First-principles data

monoclinic zirconia (P21/c), N_O-N_O, charge -1, spin 1/2, on the O site with 4 Zr at a mean 2.21 Å and the O site with 4 Zr at a mean 2.21 Å, about Ci symmetry, nucleus: Zr with 6 O at 2.05 to 2.30 Å and 1 N at 2.18 Å, 2.18 Å from the atom with the most spin, mean of 2 alike / DD-PBE0 on HSE06 geometries (remark: this charge is never the stable one; the isotropic part lacks core polarization) / b(⁹¹Zr) (axial hf coupling, A∥ = a + 2b): -2.67 MHz